Computed values

| formula | space group | case | functional | remark | result |
|---|---|---|---|---|---|
| Co4Fe | I4/m | (110)-oriented surface, 8.8 Å film | DFT-PBEsol | - | DOS within ~0.2 eV of E_F 1.243 states/eV per atom; spin polarization around the Fermi energy -72.75 %; maximum site-projected spin moment 2.579 μ_B |
| RhNbP | Pnma | neutral oxygen in an interstitial position, 24-atom cell | optPBE-vdW | - | DOS within ~0.4 eV of E_F 0.557 states/eV per atom |
| TiWTa2C4 | Cmmm | neutral titanium-site vacancy, 32-atom cell, from the pure elements | SevenNet-0 (machine-learned potential) | - | defect formation energy 4.57 eV |
| La4Te7 | Cmm2 | Se substituting for Te (5-fold site), 1 in 21 | hybrid DFT (HSE06) | - | DOS within ~0.4 eV of E_F 0.127 states/eV per atom |
| Au8Cs2Rb2AsP3 | C222 | - | PET-OMAD-S (machine-learned potential) | - | volume 31.5 Å^3/atom |
| ZnFeTi4 | P4/mmm | - | SevenNet-l3i5 (machine-learned potential) | - | ΔH_f -0.24 eV per atom |
| SrRu2IrGa4 | R-3m | - | DFT (r2SCAN) | - | unit-cell parameter a 4.215 angstrom; lattice parameter c 27.80 angstrom |
| BaSr2CrF8 | P-1 | neutral Sr vacancy, 36-atom cell, from the pure elements | r²SCAN+rVV10 | - | defect formation energy 5.09 eV |
| Ga3NiRh2Zr3 | P-62m | - | DFT (LDA) | doubtful: it includes the strain energy of another functional's geometry | ΔH_f -0.81 eV per atom |
| In2Al3P3As2 | Cm | - | GFN1-xTB (tight binding) | - | Hill-averaged shear modulus G_H 26.19 GPa; Hill-averaged Young's modulus 69.36 GPa; isotropic Poisson ratio (VRH) 0.324; calculated Vickers hardness (empirical relation) 3.955 GPa |
| AgAu | P-6m2 | cadmium-for-gold substitution, 5.56% Cd | DFT (r2SCAN) | doubtful: differences from other cells or methods may come from unequal k-meshes, smearings or other settings | unit-cell parameter a 2.907 angstrom; lattice parameter c 4.794 angstrom; change in cell volume per atom 0.756 % |
| ZnAg2La3 | P4/mmm | (110)-oriented surface, 5.3 Å film | r²SCAN+SOC | - | vacuum work function 2.72 eV |